DFT results

r2SCAN+rVV10 run on Nb2Mn3Os in No. 194 finished: frozen-geometry energy gain of ferromagnetic over antiparallel order = -161.4 meV per magnetic atom, change in the magnetic energy difference (antiparallel minus parallel) per 1% volume increase = 1.16 meV per magnetic atom, ferromagnetic moment size normalised to that in the antiparallel configuration = 1.01, relative volume difference between parallel and antiparallel spin alignments (parallel minus antiparallel) = 0.36 %